DFT-PBEsol run on La2CrMoO8 (space group C2, #5) (remark: doubtful: the cell and its end members may not have kept one structure) finished: E_mix (ref. LaMoO4 and LaCrO4, both C2/c) = -24.81 meV per atom